Simulation summary

We ran HSE06 on HgMg2S3 (P3m1) (using the PbMg2S3 cell parameters) and found that its calculated energy gap is 1.63 eV.
When CdHgV2O6 (P1) (ordering with P1 symmetry, 100% of pairs unlike) is calculated with PBEsol, the cell volume per atom is 15.1 Å3/atom.
We ran PBEsol on Hf3TaSn2 (P-3m1) and found that its lowest optical phonon frequency at Γ (imaginary shown as negative) is 65.79 cm⁻¹.
When Sr3PbTi2O9 (P-3m1) is calculated with r2SCAN, the threshold energy for strong absorption (10 per micrometer) is 3.594 eV, the optical reflectivity at a wavelength of 589 nm is 16.76 %, the RI at 589 nm is 2.386, the extinction coefficient at 589 nm is 0.000, the RI at 193 nm is 1.966 and the extinction coefficient at 193 nm is 1.120.
We ran GW (G0W0 from r2SCAN) on Ba2HfOS3 (Immm) (-1% biaxial strain in the (001) plane) and found that its calculated Eg (direct) is 3.026 eV.
We ran PET-OMat-S (machine-learned potential) on ZrVCu2Sn4 (P4mm) and found that its incompressibility is 86 GPa.
We ran r2SCAN+D3(BJ) on MgSn5O6 (P4mm) (+2% biaxial strain in (001), no Poisson relaxation) and found that its reciprocal of the direction-averaged inverse hole effective mass is 1.451 m₀, its ΔE vs. the undeformed cell is 7.673 meV/atom and its average in-plane stress (tensile positive) is 3.709 GPa.
We ran r2SCAN on ScGaWO6 (P-31c) and found that its single-crystal elastic constant C33 is 223.5 GPa, its single-crystal elastic constant C44 is 90.86 GPa, its νH is 0.298, its longitudinal sound velocity vl (polycrystalline) is 6.770 km/s, its vt (polycrystal) is 3.630 km/s and its Debye temperature from elastic wave velocities is 539.3 K.
When BaOsF6 (R-3) is calculated with SevenNet-l3i5 (machine-learned potential), the formation energy is -2.62 eV per atom.
We ran PBEsol on PbCd3S4 (Cm) and found that its reciprocal of the direction-averaged inverse hole effective mass is 0.964 m₀ and its E − E(Pm ordering) is -1.241 meV/atom.
We ran r2SCAN on Mg2HfTiIr2Zn2 (P-4m2) and found that its incompressibility is 146 GPa.
We ran r2SCAN on Cd3ZnSSe3 (P3m1) and found that its calculated Eg (direct) is 1.057 eV.
When CaScS2 (R-3m) is calculated with PBEsol, the single-crystal elastic constant C13 is 55.65 GPa, the single-crystal elastic constant C33 is 142.4 GPa, the single-crystal elastic constant C44 is 72.88 GPa, the νH is 0.224, the longitudinal sound velocity vl (polycrystalline) is 7.025 km/s and the vt (polycrystal) is 4.190 km/s.
We ran PBEsol+DMFT on MnPt3 (P4/mmm) (under biaxial strain of +2.4% in the (001) plane) and found that its max. long-lived d moment (PM state) is 3.643 Bohr magnetons and its maximum equal-time d-shell moment is 3.792 Bohr magnetons.
When Ti3NbB4 (R-3m) is calculated with r2SCAN, the cell volume per atom is 11.8 Å3/atom.
We ran PBEsol on Cu2SO3 (P21/c) (-0.8% biaxial strain in the (010) plane) and found that its cell volume per atom is 11.1 Å3/atom.
We ran BEEF-vdW on Hg3Zn4Te7 (R3m) and found that its calculated energy gap is 0.00 eV.
When Ta2Cr3Fe (R-3m) is calculated with optPBE-vdW, the electronic density of states near the Fermi level (within about 0.2 eV) is 1.430 states/eV per atom, the spin polarization ratio near the Fermi energy is 13.25 % and the maximum local spin moment is 0.708 Bohr magnetons.
When Ir2Sn2SeS (Pc) (+2.4% biaxial strain in the (010) plane) is calculated with r2SCAN+rVV10+SOC, the reciprocal of the direction-averaged inverse hole effective mass is 0.254 m₀.
When Pt3Ag5 (Cmmm) is calculated with PBEsol, the Debye temperature from elastic wave velocities is 237.4 K.
When ZrMoN2 (P3m1) is calculated with PET-OMat-S (machine-learned potential), the cell volume per atom is 11.1 Å3/atom.
We ran r2SCAN on ScZr2NbC4 (Cmmm) and found that its crystal density is 6.144 g/cm^3 and its ⟨dNN⟩ is 2.291 Å.
When SnBi2ZrO6 (R3) is calculated with r2SCAN50, the calculated energy gap is 5.08 eV.
When Yb3Ag2HgGe3 (Ima2) is calculated with SevenNet-l3i5 (machine-learned potential), the incompressibility is 57 GPa.